First-principles data

Compound & Case & Theory & Result \\
\hline
first intermediate in the aqueous cleavage of the Ta-O bond of TaO(OH)2-OTaO(OH)2 (a cluster model of Ta2O5) by HF with H3O⁺ & 3 further explicit waters, etchant at 1 mol/L, its parts already together, a path on which the metal first binds the new group; at this point: with the bond whole and a new group other than water on the metal & B3LYP-D4/C-PCM & Ta–O_LG distance (LG: leaving group) 1.946 Å; length of the new Ta-F bond 1.957 Å; ∠(new bond, bond to LG) 91 ° \\
the first transition state in the aqueous cleavage of the Ta-O bond of TaO(OH)2-OTaO(OH)2 (a cluster model of Ta2O5) by F⁻ & 3 further explicit waters, etchant at 1 mol/L, a path on which the metal first binds the new group; at this point: Ta-F forms & B3LYP-D4/C-PCM & Ta–O_LG distance (LG: leaving group) 1.930 Å; imaginary frequency magnitude 95 cm-1; interatomic distance r(Ta-F) for the developing bond 2.867 Å; forming bond–leaving group bond angle 75 ° \\
gaseous Ta(OH)2⁻ & triplet, anion of: dihydroxotantalum & ωB97X-D3(BJ) & centre-to-ligand Ta–O distance 1.947 Å; θ_O-Ta-O 170 ° \\
first transition state encountered when aqueous Cl⁻ breaks the Ta-O bond of TaO(OH)$_{2}$-OTaO(OH)$_{2}$ (a cluster representing Ta$_{2}$O$_{5}$) & 3 further explicit waters, etchant at 1 mol/L, a path on which the metal first binds the new group; at this point: Ta-Cl forms & B3LYP-D4/C-PCM & Ta–O_LG distance (LG: leaving group) 2.125 Å; imaginary frequency magnitude 60 cm-1; interatomic distance r(Ta-Cl) for the developing bond 3.444 Å; forming bond–leaving group bond angle 61 ° \\
second intermediate in the aqueous cleavage of the Ta-O bond of TaO(OH)2-OTaO(OH)2 (a cluster model of Ta2O5) by H2O2 (keeping its O-O bond) & 3 further explicit waters, etchant at 1 mol/L, a path on which the metal first binds the new group; at this point: with the bond whole and a new group other than water on the metal & B3LYP-D4/C-PCM & Ta–O_LG distance (LG: leaving group) 1.921 Å \\
the second intermediate in the aqueous cleavage of the Ta-O bond of TaO(OH)2-OTaO(OH)2 (a cluster model of Ta2O5) by HO2⁻ (keeping its O-O bond) & 3 further explicit waters, etchant at 1 mol/L, a path on which the metal first binds the new group; at this point: with the bond whole and a new group other than water on the metal & B3LYP-D4/C-PCM & Ta–O_LG distance (LG: leaving group) 2.190 Å \\
the gas-phase protolysis TaI5 + CH3OH → Ta(CH3O)I4 + HI & - & ωB97X-D3(BJ) & interatomic distance R(Ta-O) of the newly created bond in the first product 1.84 Å; MBO of the newly formed Ta–O bond in product 1 1.28; Hirshfeld atomic charge of tantalum in product 1 0.44 e; H–I internuclear separation for the new bond in the second-listed product 1.61 Å; Mayer bond index for the H-I bond formed in the second product 0.99 \\
the transition state in the aqueous cleavage of the Ta-O bond of TaO(OH)2-OTaO(OH)2 (a cluster model of Ta2O5) by acid hydrolysis with H3O⁺ & 1 further explicit water, etchant at 1 mol/L, hydrolysis; at this point: Ta-O breaks & B3LYP-D4/C-PCM & Ta–O_LG distance (LG: leaving group) 3.250 Å; imaginary frequency magnitude 58 cm-1 \\